Computed values

Compound; Symmetry; Method; Calculated energy band gap [eV]; expt.
CdO; F-43m; HSE; 1.0; CdO (Fm-3m): optical gap 2.5 eV